Calculated properties

According to r2SCAN meta-GGA, In2Ga4As3NSb2 (P1) has a formation energy per atom of -0.26 eV atom⁻¹.
At the SevenNet-0 (machine-learned potential) level, trigonal Bi2Mn2Ca (P-3m1, #164) (remark: not the ground state; without LO-TO splitting) shows a top zone-centre optical mode of 142 cm^-1.
At the r2SCAN meta-GGA level, triclinic Ga2ZnS2Te2 (P1, #1) shows an effective mass of electrons of 0.19 m_0.
At the HSE12 level, Nb3Ru4Al (Cmmm) shows a calculated VBM–CBM gap of 0.00 eV.
According to PBEsol+DMFT, cubic IrNb3 (Pm-3n, #223) has a largest lasting magnetic moment of any d shell in the paramagnetic regime of 0.093 μ_B, a maximum short-time (τ = 0) d-shell moment of 1.720 μ_B and an effective mass enhancement of 1.088.
According to GGA-PBEsol, LuTeCl (P4/nmm) has a bulk elastic modulus of 72 GPa.
According to GGA-PBEsol, orthorhombic MoW2TaAs4 (Pmm2, #25) has a formation energy per atom of -0.18 eV atom⁻¹.
At the r2SCAN meta-GGA level, monoclinic GaInP2 (Cm, #8) shows a calculated VBM–CBM gap of 1.36 eV. In the lab, GaInP2 (phase not stated) shows a band gap of 1.8 eV.